- dimerized Si(100) (2×1) with a single F chemisorbed on every dimer atom, one impact of a neutral 15 eV Ar atom, 0° incidence, aimed 0.1 Å from the midpoint of the widest opening between the uppermost atoms, line of flight 1.89 Å from a Si atom lying 1.2 Å beneath the top and 0.15 Å from another Si atom lying 2.5 Å beneath the top, T_slab = 0 K, depths below the topmost host atom (negative above): r²SCAN molecular dynamics (remark: one trajectory, not a mean) E_kin of the slab at 1.3 fs 0.00 eV, E_kin of the slab at 8.9 fs 0.00 eV, E_kin of the slab at 16.6 fs 0.00 eV, E_kin of the slab at 24.2 fs 0.01 eV, E_kin of the slab at 31.9 fs 0.03 eV, E_kin of the slab at 39.9 fs 0.09 eV
- bare monoclinic HfO2(-111), one impact of a neutral 50 eV Ar atom, incident at 30° from the normal, on a line that passes 1.97 Å from O 1.0 Å below the top and 0.48 Å from Hf 1.5 Å below the top, slab at 0 K, depths below the host's highest atom, negative above it: r²SCAN molecular dynamics (remark: one trajectory, not a mean) E_kin of the slab at 362.6 fs 7.11 eV